{"compound": "C12H8N4O", "space_group": "Fdd2", "method": "HSE", "calculated bandgap [eV]": 4.51}
{"compound": "GdPaRu2", "space_group": "P4/mmm", "method": "r²SCAN", "C_abs/V of a small sphere in water (400–700 nm) [μm²/μm³]": 10, "C_abs/V of a small sphere in water (700–1350 nm) [μm²/μm³]": 5.6}
{"compound": "Al8Ir4Sc3", "space_group": "Fm-3m", "method": "r²SCAN", "zz component of the Sc electric-field-gradient tensor in its principal axis system [×10²¹ V/m²]": 2.19, "electric field gradient asymmetry η at the scandium nucleus": 0.00, "magnitude of e²qQ/h at the Sc site [MHz]": 11.7, "highest ν_NQR(Sc) [MHz]": 2.50}
{"compound": "Br4Cl2NpRb2", "space_group": "C2/m", "method": "r²SCAN+U", "⟨V_Bader⟩(Rb) [Å³]": 30.7, "⟨V_Bader⟩(Np) [Å³]": 19.0, "⟨V_Bader⟩(Br) [Å³]": 41.0, "⟨V_Bader⟩(Cl) [Å³]": 34.5}